First-principles data

extra Be atom in porous OSG (SiCOH) with CH3:Si = 2:3, charge +1, mean over cells' lowest sites by r2SCAN (remark: the glass is a bond-switching model) -> QB(Be) 1.77 e, total magnetisation 1 μ_B
cubic ZrN in Fm3̄m, Be_N by r2SCAN -> net Bader charge of beryllium -1.28 e, magnetic moment on the Be atom 0 μ_B, V_rel 7.3 Å^3, closest Be-Zr contact 2.34 Å